First-principles data

formula & system & functional & remark & result \\
\hline
amorphous Ga-Zn-O with Ga:Zn = 1:5 & O atom (neighbours Zn at 1.95 Å (which has 4 O), Zn at 2.00 Å (4 O), Zn at 2.02 Å (4 O), Zn at 2.11 Å (3 O); 2.23 Å from the defect) at an O vacancy (charge +1; the missing O was bonded to 4 Zn; nearest metals Zn at 1.8 Å, Zn at 2.1 Å, Zn at 2.3 Å, Zn at 2.5 Å and Zn at 3.4 Å) & HSE06 on r2SCAN geometries & a learned potential made the glass; this form is never the stable one in HSE06 & net s spin on the atom (in its PAW sphere) 0.008 electrons; net p spin on the atom (in its PAW sphere) 0.036 electrons \\
amorphous InGaZnO4 (cooled at 270 K/ps) & O atom (neighbours Zn at 1.86 Å (which has 3 O), Ga at 1.88 Å (3 O), Zn at 1.93 Å (4 O); 2.49 Å from the defect) at an O vacancy (charge +1; the missing O was bonded to 1 Ga and 2 Zn; nearest metals Ga at 1.6 Å, Zn at 2.0 Å, Zn at 2.4 Å, Ga at 2.7 Å and Ga at 2.7 Å) & r²SCAN & a learned potential made the glass; this form is never the stable one in HSE06 & net s spin on the atom (in its PAW sphere) 0.009 electrons; net p spin on the atom (in its PAW sphere) 0.061 electrons \\
amorphous In-Zn-O with In:Zn = 1:3 & H atom (neighbours Zn at 1.74 Å (which has 3 O), Zn at 1.85 Å (4 O), In at 2.13 Å (6 O); nearest O at 2.18 and 2.34 Å) with the most spin in its sphere at interstitial H (charge 0; as H on metal; nearest metals Zn at 1.7 Å, Zn at 1.9 Å, In at 2.1 Å, In at 2.7 Å and Zn at 3.1 Å) & LAK on r2SCAN geometries & a learned potential made the glass; the structure isn't a minimum in HSE06; this form is never the stable one in HSE06 & net s spin on the atom (in its PAW sphere) 0.166 electrons \\
amorphous 3:1:2 indium-gallium-zinc oxide & Zn atom (neighbours O at 1.85, 1.88 and 1.93 Å; nearest metal Ga at 2.78 Å; 2.17 Å from the defect) at an O vacancy (charge +1; the missing O was bonded to 1 In and 2 Zn; nearest metals In at 2.0 Å, Zn at 2.1 Å, Zn at 2.2 Å, In at 3.3 Å and Ga at 3.5 Å) & r²SCAN & a learned potential made the glass; this form is never the stable one in HSE06 & net s spin on the atom (in its PAW sphere) 0.003 electrons; net p spin on the atom (in its PAW sphere) 0.011 electrons; net d spin on the atom (in its PAW sphere) 0.010 electrons \\
amorphous In-Zn-O with In:Zn = 5:1 & O atom (neighbours In at 2.10 Å (which has 5 O), In at 2.25 Å (4 O), In at 2.41 Å (6 O), In at 2.42 Å (6 O); 2.83 Å from the defect) at an O vacancy (charge +1; the missing O was bonded to 3 In; nearest metals In at 2.1 Å, In at 2.5 Å, In at 2.6 Å, In at 3.1 Å and In at 3.3 Å) & r²SCAN & a learned potential made the glass; it may ionize in a larger cell; this form is never the stable one in HSE06 & net s spin on the atom (in its PAW sphere) 0.008 electrons; net p spin on the atom (in its PAW sphere) 0.073 electrons \\
glassy Ga2O3 & O atom (neighbours Ga at 1.84 Å (which has 4 O), Ga at 1.85 Å (4 O), Ga at 2.09 Å (4 O); 2.84 Å from the defect) at an O vacancy holding one H (charge 0; as H on metal; the missing O was bonded to 3 Ga; nearest metals Ga at 1.8 Å, Ga at 1.8 Å, Ga at 2.5 Å, Ga at 3.1 Å and Ga at 3.4 Å) & HSE06 on r2SCAN geometries & a learned potential made the glass; this form is never the stable one in HSE06 & net s spin on the atom (in its PAW sphere) 0.011 electrons; net p spin on the atom (in its PAW sphere) 0.050 electrons \\
amorphous In-Zn oxide (In:Zn = 1:5) & In atom (neighbours O at 2.12, 2.13, 2.13, 2.17 and 2.21 Å; nearest metal In at 3.07 Å; 3.92 Å from the defect) at an O vacancy (charge +1; the missing O was bonded to 1 In and 3 Zn; nearest metals Zn at 1.7 Å, Zn at 2.3 Å, Zn at 2.4 Å, In at 2.6 Å and Zn at 3.3 Å) & r²SCAN & a learned potential made the glass; this form is never the stable one in HSE06 & net s spin on the atom (in its PAW sphere) 0.001 electrons; net p spin on the atom (in its PAW sphere) 0.001 electrons; net d spin on the atom (in its PAW sphere) 0.001 electrons \\
amorphous Ga-Zn-O with Ga:Zn = 5:1 & Ga atom (neighbours O at 1.84, 1.85, 1.88 and 1.88 Å; nearest metal Ga at 2.97 Å; 4.73 Å from the defect) at an O vacancy (charge +1; the missing O was bonded to 2 Ga and 1 Zn; nearest metals Ga at 1.9 Å, Ga at 2.0 Å, Zn at 2.5 Å, Ga at 3.0 Å and Ga at 3.2 Å) & LAK on r2SCAN geometries & a learned potential made the glass; this form is never the stable one in HSE06 & net s spin on the atom (in its PAW sphere) 0.003 electrons; net p spin on the atom (in its PAW sphere) 0.004 electrons; net d spin on the atom (in its PAW sphere) 0.001 electrons \\
amorphous In-Ga-Zn oxide (In:Ga:Zn = 2:3:1) & Ga atom (neighbours O at 1.83, 1.85 and 1.93 Å; nearest metal Ga at 2.89 Å; 1.81 Å from the defect) with the most spin in its sphere at an O vacancy holding one H (charge 0; as H on metal; the missing O was bonded to 1 In and 2 Ga; nearest metals Ga at 1.8 Å, Ga at 1.9 Å, In at 2.2 Å, Ga at 3.5 Å and Ga at 3.8 Å) & r²SCAN & a learned potential made the glass; this form is never the stable one in HSE06 & net s spin on the atom (in its PAW sphere) 0.077 electrons; net p spin on the atom (in its PAW sphere) 0.089 electrons; net d spin on the atom (in its PAW sphere) 0.009 electrons \\
amorphous 1:2:1 indium-gallium-zinc oxide & O atom (neighbours Ga at 1.94 Å (which has 5 O), Ga at 1.97 Å (3 O), Zn at 1.99 Å (4 O), Zn at 2.15 Å (5 O); 2.97 Å from the defect) at an O vacancy (charge +1; the missing O was bonded to 1 In and 2 Ga; nearest metals Ga at 1.7 Å, In at 2.0 Å, Ga at 2.4 Å, Zn at 2.7 Å and Ga at 3.6 Å) & r²SCAN & a learned potential made the glass; this form is never the stable one in HSE06 & net s spin on the atom (in its PAW sphere) 0.004 electrons; net p spin on the atom (in its PAW sphere) 0.049 electrons \\
amorphous Ga-Zn-O with Ga:Zn = 1:2 & Zn atom (neighbours O at 1.90, 1.95, 2.11 and 2.36 Å; H at 1.62 Å; nearest metal Zn at 2.83 Å; 1.62 Å from the defect) at interstitial H (charge 0; as H on metal; nearest metals Zn at 1.6 Å, Zn at 1.7 Å, Ga at 2.6 Å, Zn at 2.7 Å and Zn at 2.9 Å) & HSE06 on r2SCAN geometries & a learned potential made the glass; the structure isn't a minimum in HSE06; this form is never the stable one in HSE06 & net s spin on the atom (in its PAW sphere) 0.009 electrons; net p spin on the atom (in its PAW sphere) 0.017 electrons; net d spin on the atom (in its PAW sphere) 0.045 electrons \\
amorphous 5:1:3 indium-gallium-zinc oxide & In atom (neighbours O at 2.06, 2.09, 2.13, 2.19 and 2.34 Å; nearest metal Zn at 3.13 Å; 4.54 Å from the defect) at an O vacancy (charge +1; the missing O was bonded to 2 In and 2 Zn; nearest metals Zn at 2.0 Å, Zn at 2.0 Å, In at 2.5 Å, In at 2.7 Å and Zn at 2.8 Å) & HSE06 on r2SCAN geometries & a learned potential made the glass; it may ionize in a larger cell; this form is never the stable one in HSE06 & net s spin on the atom (in its PAW sphere) 0.004 electrons; net p spin on the atom (in its PAW sphere) 0.001 electrons; net d spin on the atom (in its PAW sphere) 0.001 electrons \\